Simulation summary

diamond cubic Si (space group Fd-3m), N on Si's site next to Pt on Si's site, charge 0, spin 1/2, about C1 symmetry, nucleus: Si with 4 Si at 2.35 to 2.37 Å, 3.83 Å from the atom with the most spin / r2SCAN on HSE06 geometries (remark: this charge is never the stable one; the isotropic part lacks core polarization) / isotropic ²⁹Si hyperfine coupling a -41.2 MHz / axial ²⁹Si hyperfine coupling b (A∥ = a + 2b) -4.30 MHz